- Fe$_2$NZr$_4$ [Fd$\bar{3}$m, cubic], dilute-limit Si incorporation: r2SCAN meta-GGA (remark: it replaces Fe; with a chemical potential of -0.3 eV for the replaced atom) heat of solution from its element -1.83 eV
- NpBr4 [C2/m]: HSE06 hybrid DFT calculated layer band gap 2.25 eV
- ordered BaSe$_{0.5}$S$_{0.5}$ [R$\bar{3}$m, rhombohedral], N$_{\mathrm{Se}}$: r2SCAN+rVV10 with HSE06 band edges zero phonon line (hole capture at charge -1) 1.81 eV, relaxation energy (hole capture at charge -1) 0.65 eV, mean phonon energy (hole capture at charge -1) 16 meV, lower bound on the Huang Rhys factor (hole capture at charge -1) 41.0, classical barrier to nonradiative capture (hole capture at charge -1) 0.51 eV, emission peak if radiative (hole capture at charge -1) 1.16 eV
- (001)-oriented perovskite CuO$_3$Se surface, terminated by O over 2 O: r2SCAN meta-GGA outer atoms move out from slab middle (O) -1.00 Å
- (110)-oriented MgOScY$_2$ surface [P4/mmm, tetragonal], terminated by 2 Y over ScMgO: r2SCAN meta-GGA work function 2.9 eV
- half-Heusler TiPtGe [F-43m], C on Ge's site: r2SCAN with HSE06 band edges (remark: further charges may be stable) zero phonon line (hole capture at charge -4) 1.21 eV, relaxation energy (hole capture at charge -4) 0.09 eV, mean phonon energy (hole capture at charge -4) 35 meV, lower bound on the Huang Rhys factor (hole capture at charge -4) 2.7, classical barrier to nonradiative capture (hole capture at charge -4) 3.29 eV, emission peak if radiative (hole capture at charge -4) 1.12 eV
- F$_{12}$HI$_2$K [I4/mcm, tetragonal], F/I site exchange, charge: 0: r2SCAN meta-GGA energy to exchange two nearby atoms 0.89 eV
- CdZn3S4 [P-43m], (110) surface, ending in CdZnS2 over S, from the bulk band edges: HSE06 hybrid DFT electron affinity 3.7 eV
- (112)-oriented AsBSi$_2$ surface [I$\bar{4}$2d, tetragonal], terminated by BAs over Si, from the bulk band edges: HSE06 hybrid DFT ionization energy 5.3 eV
- rhombohedral LiNbO$_3$ [R3c, rhombohedral], B$_{\mathrm{Li}}$: r2SCAN with HSE06 band edges (remark: further charges may be stable) emission width at 300 K (hole capture at charge +1) 0.65 eV
- (001)-oriented Nb$_5$Si$_3$ surface [I4/mcm, tetragonal], terminated by Si over 2 Nb: r2SCAN meta-GGA work function 4.8 eV
- α-quartz SiO2 [P3221], Hf on Si's site next to interstitial F: r2SCAN meta-GGA (remark: Hf_Si–F_i(+1) can rearrange into a lower defect; Hf_Si–F_i can rearrange into a lower defect; the host may rearrange around Hf_Si–F_i(+1); F_i(+1) can rearrange into a lower defect; F_i can rearrange into a lower defect) binding energy (positive if they attract) (Hf_Si(0) + F_i(+1) → Hf_Si–F_i(+1)) 0.67 eV
- ordered Ga$_{0.75}$Al$_{0.25}$N [P$\bar{4}$3m, cubic], Vac$_{\mathrm{Ga}}$, defect formation energy minimized over growth conditions: r2SCAN with HSE06 band edges (remark: further charges may be stable) formation energy with Fermi level in mid gap 7.11 eV
- BaO$_8$TeV$_2$ [P2$_1$/c, monoclinic], F$_{\mathrm{O}}$, Wyck. 4e, frac. coords [0.37, 0.54, 0.95]: r2SCAN with HSE06 band edges transition level above valence band (+1/0) 2.27 eV, transition level below conduction band (+1/0) 1.61 eV
- Cu$_4$P$_8$Si [I4$_1$/a, tetragonal], Cu/Si site exchange, charge: 0: r2SCAN meta-GGA energy to exchange two nearby atoms 3.03 eV
- ZrPdSi [Pnma], (100) surface, ending in Zr over Pd: r2SCAN meta-GGA tensile surface stress averaged over directions 0.0 N/m
- (0001)-oriented F$_6$GeMg surface [R$\bar{3}$, rhombohedral], terminated by a half layer of Mg over 3 F: r2SCAN meta-GGA filled surface states above valence top 1.23 eV, tensile surface stress averaged over directions 0.2 N/m
- CuGa2AsTe2 [I-4m2], V_Ga defect: r2SCAN+rVV10 with HSE06 band edges (remark: further charges may be stable) transition level above valence band (-2/-3) 0.51 eV, transition level below conduction band (-2/-3) 0.43 eV
- (111)-oriented BiInO$_3$ surface [C2/c, monoclinic], terminated by a half layer of O over Bi, from the bulk band edges: r2SCAN meta-GGA ionization energy 6.0 eV
- Zr8Sn [I4/mmm], (110) surface, ending in Zr2Sn over 3 Zr and, on the other side, ending in 3 Zr over 3 Zr: r2SCAN meta-GGA mean surface energy 1.52 J/m², mean tensile surface stress averaged over directions 1.7 N/m
- Mo$_3$O$_{12}$Y$_2$ [Pba2, orthorhombic], Zr$_{\mathrm{Y}}$, 4c site (0.19, 0.5, 0.47): r2SCAN with HSE06 band edges (remark: further charges may be stable) emission width at 300 K (hole capture at charge 0) 0.74 eV
- (001)-oriented As$_2$BaNbRh surface [I$\bar{4}$m2, tetragonal], terminated by a half layer of Ba over As: r2SCAN meta-GGA tensile surface stress averaged over directions 0.9 N/m
- (11$\bar{2}$0)-oriented Bi$_6$O$_{12}$Te surface [R$\bar{3}$, rhombohedral], terminated by Bi over O and O: r2SCAN meta-GGA tensile surface stress averaged over directions 0.3 N/m
- Ca$_4$N$_4$Ti [P$\bar{1}$, triclinic], S$_{\mathrm{N}}$, Wyckoff 2i, at 0.12 0.17 0.57 in direct coordinates: r2SCAN with HSE06 band edges (remark: further charges may be stable) unpaired electrons (charge +1) 0.00, unpaired electrons (charge 0) 1
- ordered In$_{0.75}$Ga$_{0.25}$P [P$\bar{4}$3m, cubic], H$_{\mathrm{i}}$: HSE06 hybrid DFT transition level above valence band (+1/-1) 1.35 eV, transition level below conduction band (+1/-1) 0.22 eV
- baddeleyite-type NbON [P21/c], N vacancy: r2SCAN with HSE06 band edges (remark: further charges may be stable) transition level above valence band (+3/+1) 1.47 eV, transition level below conduction band (+3/+1) 1.29 eV
- LaOSbTe$_2$ [P4/nmm, tetragonal]: r2SCAN+rVV10 exfoliation energy 28.7 meV/Å², exfoliation energy 52 meV/atom, layer work function 4.83 eV, layer thickness between outermost nuclei 12.45 Å, layer strain when freed -0.2 %
- (110)-oriented C15 Al$_2$Sc surface [Fd$\bar{3}$m, cubic], terminated by ScAl over Al and, on the other side, terminated by Al over ScAl: r2SCAN meta-GGA mean surface energy 1.56 J/m², mean tensile surface stress averaged over directions 1.2 N/m
- In6Se7 [P21/m], S on Se's site, site 2e at 0.16 0.25 0.49, in the growth that favours it most: r2SCAN+rVV10 with HSE06 band edges formation energy with Fermi level in mid gap 0.08 eV
- Mg$_2$P$_2$Zn [P3m1, trigonal], Mg$_{\mathrm{Zn}}$, defect formation energy minimized over growth conditions: r2SCAN with HSE06 band edges formation energy with Fermi level at valence band top (charge 0) 0.15 eV
- (001)-oriented Cl$_7$Nb$_3$Se$_5$ surface [P2$_1$/m, monoclinic], terminated by Se over Nb, 2 Cl, 2 Cl and Cl, from the bulk band edges: HSE06 hybrid DFT ionization energy 6.5 eV
- zircon-type HfO$_4$Si, migration of the Al interstitial, q=+3: r2SCAN meta-GGA migration barrier (along [0 0 1]) 0.55 eV, upper bound on the migration barrier (in all three dimensions) 2.12 eV